Calculated properties

[r²SCAN+rVV10, against HSE06's band edges] CdGaSbTe [R3m], interstitial hydrogen atom: depth ΔE of the deepest defect level from the closer of Ec and Ev = 0.09 eV, donor depth below Ec = 0.09 eV, EA − EV = 0.59 eV, defect formation energy of interstitial hydrogen in the +1 charge state for EF at the top of the valence band = 1.25 eV
[DFT (r2SCAN)] Ru3Al2Ge4 (ruthenium aluminum germanide) [Cmcm]: bulk modulus B0 = 178 GPa
[r²SCAN+rVV10] ZrTaN (zirconium tantalum nitride) [P4/nmm], (001) surface: work function = 2.95 eV
[HSE06+D3] CsSmCdTe3 (cesium samarium cadmium telluride) [Cmcm]: crystallographic density Dx = 6.05 g cm⁻³, formation energy ΔEcp relative to the most competing phases = -15 meV atom⁻¹; vs lab value: density 5.689 g/cm³ (orthorhombic, calculated from X-ray cell)
[G₀W₀@r²SCAN (with r²SCAN's spin-orbit coupling added)] rock-salt BaS: calculated direct QP gap (G₀W₀+SOC) = 3.93 eV, smallest vertical gap minus band gap by single-shot GW including spin-orbit effects = 0.10 eV
[DFT (r2SCAN)] Y-Zn-In compound Y2Zn16In [R3m], (0001) surface: surface energy per unit area = 1.09 J/m²
[the study of a defect (r²SCAN, along one configuration coordinate)] MgBeSi2P4 [I-4], cobalt-for-silicon substitution: FWHM of the defect emission band at room temperature = 0.24 eV, defect electron-phonon coupling strength (Huang-Rhys S) = 4.4
[HSE06 without dispersion (on r²SCAN+U+rVV10's structures)] Ni-lizardite (Ni3Si2O5(OH)4), scheme: MBD-FI, parts: layers: exfoliation energy E_exf at the HSE06 level with no vdW term = 19.3 meV/Å²
[r²SCAN+U] MgMn2Mo3O12 (magnesium manganese molybdenum oxide) [P2/c]: bulk modulus B0 = 133 GPa
[DFT (r2SCAN)] NiPtSi2 (nickel platinum silicide) [P2_1/m], (11-1) surface, no spin: work function = 4.90 eV
[DFT (r2SCAN)] Li-Ni-Ga compound LiNi6Ga6 [Immm]: net magnetic moment μ = 0.00 μB/atom
[hybrid DFT (HSE06)] Ca4Sb2Te [I-42d]: V/N = 30.5 Å3/atom
[DFT (r2SCAN)] PdIrO4 [P2/m]: crystallographic density Dx = 9.39 g cm⁻³, formation energy ΔEcp relative to the most competing phases = -20 meV atom⁻¹, E_coh = 4.48 eV atom⁻¹, total DOS at the Fermi energy = 0.12 per eV per atom
[DFT (r2SCAN)] Sr3Fe2TeO9 [P-3m1]: rigidity modulus = 76 GPa, Young's modulus of elasticity = 195 GPa
[DFT (r2SCAN)] NaY(SeO4)2 [I-4]: V/N = 12.0 Å3/atom
[DFT (r2SCAN)] Mg7SiN6 [Ibam]: hole effective mass in the heaviest direction = 2.39 m₀, separation ΔE between the top valence band and the next lower band at the hole band edge = 0.37 eV, minimum energy spacing between the highest and second-highest valence bands near the band edge = 0.17 eV, abs(Ev↑ − Ev↓) = 0.00 eV
[the study of a defect in HSE06 (with r²SCAN's lattice and size correction)] InS (indium sulfide) [I4/mmm], interstitial iron atom: deepest defect level from the nearest band edge (HSE06) = 0.13 eV
[hybrid DFT (HSE06)] DyBiSe3 (dysprosium bismuth selenide) [R3m] (remark: 4f levels left out): calculated band gap = 1.58 eV
[r²SCAN0] Cs24SrPr7O24 [Cm]: V/N = 28.3 Å3/atom
[DFT (r2SCAN)] BiMgS2Br [C2/m], neutral bismuth vacancy: total magnetic moment change ΔM upon vacancy formation = 1 μ_B
[DFT (r2SCAN)] Ca4Se3 (calcium selenide) [R-3m]: net magnetic moment μ = 0.00 μB/atom
[DFT (r2SCAN)] TaMoB [P4/mbm]: rigidity modulus = 169 GPa, Young's modulus of elasticity = 421 GPa
[r²SCAN+rVV10] Cd4TeSe2S [I-42m]: Eb (hydrogenic donor) = 14.5 meV, hydrogenic donor radius = 49.3 angstrom, ε_static (point-charge screening) = 10.0
[r²SCANh] Sc18Mo2TeO36 [P-3]: net magnetic moment μ = 0.00 μB/atom
[r²SCAN+rVV10] Ta3In [P4/nmm]: average surface energy γ_avg of the Wulff particle = 1.16 J/m², surface area fraction of the dominant form on the equilibrium crystal shape = 65 %, particle flatness (Wulff model) = 3.43, crystal elongation from the Wulff construction = 1, Wadell sphericity of the Wulff polyhedron = 0.71, E_form (5 nm NP) = 0.317 eV atom⁻¹
[DFT (r2SCAN)] TiMo2B2 [P4/mbm], (110) surface: surface energy per unit area = 3.42 J/m²
[DFT (r2SCAN)] ScPt2Pb [Fm-3m]: net magnetic moment μ = 0.00 μB/atom
[DFT (PBEsol)] Hf5Al3N (hafnium aluminum nitride) [P6_3/mcm]: crystallographic density Dx = 10.54 g cm⁻³, formation energy ΔEcp relative to the most competing phases = 49 meV atom⁻¹, total DOS at the Fermi energy = 0.62 per eV per atom
[r²SCAN+rVV10] Au3Ga(NO2)4(NO3)16 (01-1) [P-1]: surface energy per unit area = 0.22 J/m²
[DFT (r2SCAN)] La-Pd-In compound LaPdIn [P-62m]: V/N = 24.2 Å3/atom
[DFT (r2SCAN)] HgCd5O6 (mercury cadmium oxide) [C2/m], interstitial copper atom: E_bind (single Cu interstitial) = -1.61 eV, relaxation volume of one Cu interstitial = 20.4 Å3, change in total magnetization of the cell upon insertion of one Cu atom = 0.00 μ_B
[r²SCAN+rVV10] TlSnTe2 (thallium tin telluride) [P-3m1], (11-22) surface: surface energy per unit area = 0.40 J/m²